Measurements on TiO2 (rutile, P42/mnm) find a density of 4.2 g/cm³.
Q: What does r2SCAN+D3(BJ) give for TiO2 (space group R3m)?
A: The density is 3.922 g/cm3, the mean nearest-neighbour distance is 1.997 Å, the lattice parameter a is 2.867 Å, the unit-cell parameter c is 14.25 Å and the mean distance between the titanium site and the 6 closest atoms is 1.997 Å.

Task: estimate the DFT (r2SCAN) result for GaAlBAs3 (space group Cm).
Answer: density 4.709 g/cm3, mean nearest-neighbour distance 2.217 Å, lattice parameter a 12.62 Å, cell parameter along the b axis 3.774 Å, unit-cell parameter c 5.448 Å and conventional unit cell angle β 115.5 °

Q: What does DFT (r2SCAN) give for WRu6Ti5 (space group Cmmm)?
A: The density is 9.849 g/cm3, the mean nearest-neighbour distance is 2.655 Å, the lattice parameter a is 4.342 Å, the cell parameter along the b axis is 13.02 Å, the unit-cell parameter c is 6.139 Å and the mean distance between the titanium site and the 8 closest atoms is 2.658 Å.

Q: What does DFT (r2SCAN) give for PtRuNiSi3 (space group Pm)?
A: The density is 9.357 g/cm3, the mean nearest-neighbour distance is 2.362 Å, the lattice parameter a is 4.996 Å, the cell parameter along the b axis is 3.089 Å, the unit-cell parameter c is 10.10 Å and the conventional unit cell angle β is 90.02 °.

Task: estimate the DFT (r2SCAN) result for TiNb2Ru4Al (space group R-3m) (R-3m order with 50% unlike pairs).
Answer: density 9.312 g/cm3, mean nearest-neighbour distance 2.636 Å, lattice parameter a 4.366 Å and unit-cell parameter c 43.10 Å

Q: What does DFT (r2SCAN) give for Hf3AuN (space group Pm-3m) (-2% biaxial strain in the (110) plane)?
A: The density is 15.03 g/cm3, the mean nearest-neighbour distance is 2.344 Å, the min. N–1NN distance is 2.149 Å, the longest N bond length in the first coordination shell is 2.191 Å and the out-of-plane strain normal to (110) is 1.813 %.

Task: estimate the DFT (PBEsol) result for Co5Pd2 (space group Immm) (spins alternating (110) planes).
Answer: density 10.42 g/cm3 and mean nearest-neighbour distance 2.416 Å

Q: What does DFT (r2SCAN) give for NaAg3HfTe4 (space group P-43m)?
A: The density is 5.870 g/cm3, the mean nearest-neighbour distance is 2.796 Å, the lattice parameter a is 6.641 Å and the mean distance between the hafnium site and the 4 closest atoms is 2.731 Å.

Task: estimate the DFT (PBEsol) result for MnNi5Ag6 (space group Immm).
Answer: density 10.03 g/cm3, mean nearest-neighbour distance 2.648 Å, lattice parameter a 3.838 Å, cell parameter along the b axis 7.496 Å, unit-cell parameter c 11.46 Å and mean distance between the silver site and the 12 closest atoms 2.690 Å

Task: estimate the DFT (r2SCAN) result for Ta5Cr4Ni (space group P4/mmm).
Answer: density 13.34 g/cm3, mean nearest-neighbour distance 2.651 Å, lattice parameter a 3.096 Å, unit-cell parameter c 15.21 Å and mean distance between the chromium site and the 8 closest atoms 2.665 Å

Q: What does DFT (PBEsol) give for Hf6NiAs2 (space group P-62m)?
A: The density is 12.91 g/cm3, the mean nearest-neighbour distance is 2.698 Å, the lattice parameter a is 7.355 Å, the unit-cell parameter c is 3.512 Å and the mean first-shell distance at the Hf site is 2.997 Å.

Task: estimate the DFT (r2SCAN) result for Ga5N2AsSb2 (space group I-4m2).
Answer: density 5.872 g/cm3, mean nearest-neighbour distance 2.265 Å, lattice parameter a 3.780 Å, unit-cell parameter c 27.52 Å and mean distance between the nitrogen site and the 4 closest atoms 2.106 Å

Q: What does DFT (r2SCAN) give for Fe4Ni3Pt2 (space group Imm2)?
A: The density is 11.70 g/cm3, the mean nearest-neighbour distance is 2.522 Å, the lattice parameter a is 3.600 Å, the cell parameter along the b axis is 7.964 Å, the unit-cell parameter c is 7.820 Å and the mean distance between the nickel site and the 12 closest atoms is 2.579 Å.

Q: What does DFT (r2SCAN) give for NaGaSbH (space group P63mc)?
A: The density is 4.086 g/cm3, the mean nearest-neighbour distance is 2.116 Å, the lattice parameter a is 4.258 Å, the unit-cell parameter c is 11.15 Å and the mean distance between the antimony site and the 3 closest atoms is 2.654 Å.

Task: estimate the DFT (r2SCAN) result for Au3TaTe4 (space group P-42m).
Answer: density 9.223 g/cm3, mean nearest-neighbour distance 2.718 Å, lattice parameter a 6.165 Å, unit-cell parameter c 6.075 Å and mean distance between the tantalum site and the 4 closest atoms 2.654 Å

Task: estimate the r2SCAN+D3(BJ) result for C4HP5 (space group P21/c).
Answer: density 1.903 g/cm3, mean nearest-neighbour distance 1.515 Å, lattice parameter a 7.955 Å, cell parameter along the b axis 9.657 Å, unit-cell parameter c 9.265 Å and conventional unit cell angle β 90.30 °

Q: What does DFT (r2SCAN) give for TaW2Ti4Cr2 (space group C2/m)?
A: The density is 10.09 g/cm3, the mean nearest-neighbour distance is 2.576 Å, the lattice parameter a is 12.80 Å, the cell parameter along the b axis is 4.474 Å, the unit-cell parameter c is 5.264 Å and the conventional unit cell angle β is 112.9 °.

Task: estimate the DFT (r2SCAN) result for Fe2Pd8Ir (space group C2/m).
Answer: density 12.00 g/cm3, mean nearest-neighbour distance 2.645 Å, lattice parameter a 13.88 Å, cell parameter along the b axis 3.901 Å, unit-cell parameter c 6.183 Å and conventional unit cell angle β 107.2 °

Task: estimate the DFT (r2SCAN) result for Li2CdSi (space group F-43m).
Answer: density 4.027 g/cm3, mean nearest-neighbour distance 2.745 Å, lattice parameter a 6.338 Å and mean distance between the cadmium site and the 8 closest atoms 2.745 Å

Q: What does DFT (r2SCAN) give for FeMn (space group Pm-3m)?
A: The density is 7.813 g/cm3, the mean nearest-neighbour distance is 2.482 Å, the lattice parameter a is 2.866 Å and the smallest separation between any iron atom and another atom is 2.482 Å.

Q: What does DFT (r2SCAN) give for InRuGa (space group Cmcm)?
A: The density is 9.623 g/cm3, the mean nearest-neighbour distance is 2.666 Å, the lattice parameter a is 4.579 Å and the unit-cell parameter c is 4.719 Å.

Task: estimate the hybrid DFT (HSE06) result for MgAg2GeS4 (space group I-42m).
Answer: density 4.065 g/cm3, mean nearest-neighbour distance 2.341 Å, lattice parameter a 5.528 Å, unit-cell parameter c 11.79 Å and mean distance between the sulfur site and the 4 closest atoms 2.454 Å

Task: estimate the DFT (r2SCAN) result for caesium hexafluoroosmate(V) (space group R-3m).
Answer: density 4.935 g/cm3, mean nearest-neighbour distance 2.049 Å, lattice parameter a 7.995 Å and unit-cell parameter c 7.972 Å

In the lab, ZrSiO4 (phase not stated) shows a density of 4.7 g/cm³.
Task: estimate the DFT (r2SCAN) result for zirconium orthosilicate (space group R-3m).
Answer: density 5.383 g/cm3, mean nearest-neighbour distance 1.939 Å, lattice parameter a 3.574 Å, unit-cell parameter c 15.34 Å and mean distance between the silicon site and the 8 closest atoms 2.024 Å